At the r2SCAN meta-GGA level, the (110) face of Heusler Ru2FeSi shows a DFT-r2SCAN adsorption energy of atomic oxygen of -0.39 eV, a DFT-r2SCAN adsorption energy of atomic nitrogen of -0.90 eV and an E_ads(N) − E_ads(O) (r2SCAN) of -0.512 eV.
According to r2SCAN+rVV10, the (310) surface of Ti2Ga2Al in P4/m has a specific surface energy of 1.89 J/m^2.
According to r2SCAN+rVV10, monoclinic Ba2WO3F4 in Cc has a hole polaron level above the VBM of 3.64 eV and a self-trapping energy of the hole polaron of 1.42 eV.
According to r2SCAN meta-GGA, monoclinic tantalum chromium carbide Ta2Cr2C3 in C2/m has a theoretical density of 10.76 g/cm3, an energy relative to competing phases of -1 meV per atom, a cohesive energy of 6.93 eV per atom and a density of states at the Fermi energy of 0.35 per eV per atom.
According to r2SCAN meta-GGA, hexagonal Li-Ba-Pt compound Li2BaPt3 in P6/mmm has a B_0 of 93 GPa.
According to DFT (PBEsol), orthorhombic Zr-Ni-Ir compound ZrNiIr in Imma has a net magnetic moment μ of 0.00 μB/atom.
According to DD-r2SCANH, melilite-type dicalcium magnesium disilicate has an offset of the lowest direct gap above the band gap computed with DD-r²SCANH of 0.51 eV.
At the r2SCAN+rVV10 level, monazite-type praseodymium orthovanadate shows a ΔE_f of -3.25 eV per atom.
According to r2SCAN+rVV10, the (100) face of tetragonal Mg-Sn-Bi compound MgSnBi2 in I-42d has a specific surface energy of 0.53 J/m^2.
According to r2SCAN+rVV10, the (111) surface of Ca3CuAg in Pmc21 has a specific surface energy of 0.81 J/m^2.
According to PBE0, trigonal K8Li8Pb7TiF48 in P312 has a ΔE_f of -2.62 eV per atom.
At the r2SCAN meta-GGA level, hexagonal Hf5CSb3 in P6_3/mcm shows a theoretical density of 12.17 g/cm3, an energy relative to competing phases of 52 meV per atom, a cohesive energy of 5.89 eV per atom and a density of states at the Fermi energy of 0.67 per eV per atom.
According to r2SCAN meta-GGA, the (170) face of orthorhombic Ho-Ni-In compound Ho2NiIn in Cmcm (non-spin-polarized) has a vacuum work function of 3.59 eV.
According to r2SCANh, triclinic Ga17As7O42 in P1 (non-spin-polarized) has a cell volume per atom of 11.6 Å^3/atom.
According to r2SCAN meta-GGA, Hf6Os7Al16 in Fm-3m has a net magnetic moment μ of 0.00 μB/atom.
At the G0W0 from r2SCAN (with r2SCAN's spin-orbit coupling added) level, orthorhombic HgCdTeS in Pna2_1 shows a computed direct QP gap (G₀W₀+SOC) of 1.00 eV and a smallest vertical gap minus band gap by single-shot GW including spin-orbit effects of 0.00 eV.
At the r2SCAN+rVV10 level, trigonal titanium tin selenide Ti4SnSe8 in P-3m1 (remark: the magnetic order is undecided) shows a net magnetic moment μ of 0.03 μB/atom.
According to DFT (PBEsol), the (001) surface of HfNbGe in I4/mmm has a specific surface energy of 2.01 J/m^2.
At the r2SCAN meta-GGA level, monoclinic Ni-Pt compound Ni5Pt7 in C2/m shows a maximum local magnetic moment of 1.07 Bohr magnetons, a spontaneous magnetization of 0.49 T, a magnitude of the spin polarisation P at the Fermi energy of 53 % and a min(E_non-FM) − E_FM of 32 meV per magnetic atom.
At the HSEsol level, monoclinic cesium sodium copper selenide Cs16NaCu15Se16 in C2/m shows a net magnetic moment μ of 0.00 μB/atom.
At the r2SCAN meta-GGA level, the (102) surface of CaMgPt2P2 in Pmc21 shows a specific surface energy of 1.10 J/m^2.
According to r2SCAN meta-GGA, orthorhombic Fe-Al compound Fe5Al6 in Immm has a signed spin polarisation of the current (majority +, minority −) of 0.00 %, a lowest intraband plasma frequency over all polarization directions of 1.61 eV, a maximum plasma frequency over all directions of 2.84 eV, a resistivity–mean free path product of 29.5 10⁻¹⁶ Ω m², a resistivity × electron MFP, best axis of 18.4 10⁻¹⁶ Ω m² and a ρλ figure of merit along the least favorable axis of 53.3 10⁻¹⁶ Ω m².
At the r2SCAN+rVV10 level, trigonal gallium tin antimonide GaSnSb in P-3m1 shows a ΔE_f of -0.07 eV per atom.
At the r2SCAN meta-GGA level, monoclinic strontium neodymium tantalum oxide Sr2NdTaO6 in P2_1/c shows a ΔE_f of -3.37 eV per atom.